single adsorbed magnesium atom on the uncovered (100) facet of c-TaN in its distorted geometry by transition-state theory on rev-vdW-DF2 (remark: the same calculation in r2SCAN+rVV10 missed its lab check on barriers; a soft, vacancy-free slab, unlike the real crystal) => hopping rate per path in the easiest direction at 25 °C 1.5e+08 s⁻¹, hopping rate per path in the easiest direction at 100 °C 1.1e+09 s⁻¹, hopping rate per path in the easiest direction at 250 °C 1.2e+10 s⁻¹, hopping rate per path in the easiest direction at 400 °C 4.3e+10 s⁻¹
isolated Au adatom on Cu(110) by transition-state theory on r2SCAN+rVV10 (remark: this method missed its lab check on barriers) => hopping rate per path in the easiest direction at 25 °C 180000 s⁻¹, hopping rate per path in the easiest direction at 100 °C 4.3e+06 s⁻¹, hopping rate per path in the easiest direction at 250 °C 1.7e+08 s⁻¹, hopping rate per path in the easiest direction at 400 °C 1.3e+09 s⁻¹
a single W adatom on Hf(0001) by transition-state theory on RPBE with PBEsol's prefactor (remark: the same calculation in r2SCAN+rVV10 missed its lab check on barriers; the program warned about an electronic state; functionals disagree on its spin; the slab's magnetism may be an artefact; only a scale, as the barrier is under 3 kT) => hopping rate per path in the easiest direction at 250 °C 1.1e+11 s⁻¹, hopping rate per path in the easiest direction at 400 °C 2.1e+11 s⁻¹
a single Os adatom on Pt(100) by transition-state theory on r2SCAN+rVV10 (remark: this method missed its lab check on barriers; the adatom is metastable, as it's lower once it enters or rearranges the surface) => hopping rate per path in the easiest direction at 25 °C 1.6e-15 s⁻¹, hopping rate per path in the easiest direction at 100 °C 4.7e-10 s⁻¹, hopping rate per path in the easiest direction at 250 °C 0.00082 s⁻¹, hopping rate per path in the easiest direction at 400 °C 2.3 s⁻¹
isolated Al adatom on Mo(100) by transition-state theory on RPBE with PBEsol's prefactor (remark: the same calculation in r2SCAN+rVV10 missed its lab check on barriers) => hopping rate per path in the easiest direction at 250 °C 10 s⁻¹
individual Pd adatom on the (2×1) reconstruction of Si(100) with all dimer atoms singly H-terminated by transition-state theory on PBEsol with r2SCAN+rVV10's prefactor (remark: the same calculation in r2SCAN+rVV10 missed its lab check on barriers; the adatom is metastable, as it's lower once it enters or rearranges the surface) => hopping rate per path in the easiest direction at 25 °C 2600 s⁻¹, hopping rate per path in the easiest direction at 100 °C 180000 s⁻¹, hopping rate per path in the easiest direction at 250 °C 2.2e+07 s⁻¹, hopping rate per path in the easiest direction at 400 °C 3.2e+08 s⁻¹
isolated Bi adatom on Ag(100) by transition-state theory on PBEsol with r2SCAN+rVV10's prefactor (remark: the same calculation in r2SCAN+rVV10 missed its lab check on barriers) => hopping rate per path in the easiest direction at 25 °C 4.4 s⁻¹, hopping rate per path in the easiest direction at 100 °C 930 s⁻¹, hopping rate per path in the easiest direction at 250 °C 420000 s⁻¹, hopping rate per path in the easiest direction at 400 °C 1.2e+07 s⁻¹
isolated Sn adatom on Au(111) by transition-state theory on RPBE with r2SCAN+rVV10's prefactor (remark: the same calculation in r2SCAN+rVV10 missed its lab check on barriers; only a scale, as the barrier is under 3 kT) => hopping rate per path in the easiest direction at 100 °C 1.1e+11 s⁻¹, hopping rate per path in the easiest direction at 250 °C 2.5e+11 s⁻¹, hopping rate per path in the easiest direction at 400 °C 3.8e+11 s⁻¹